r2SCAN+rVV10 gives BiAu3I6 in R3 a volumetric elastic modulus of 17 GPa, a shear modulus G of 7 GPa and a Young's modulus of 17 GPa.
r2SCAN+U gives MoCdNaF6 in P312 a volumetric elastic modulus of 41 GPa, a shear modulus G of 18 GPa and a Young's modulus of 48 GPa.
DFT (PBEsol) predicts that NiBaS2 in P4/nmm has a volumetric elastic modulus of 70 GPa, a shear modulus G of 33 GPa and a Young's modulus of 86 GPa.
r2SCAN meta-GGA gives hexagonal beryllium nitride a volumetric elastic modulus of 223 GPa, a shear modulus G of 189 GPa and a Young's modulus of 442 GPa.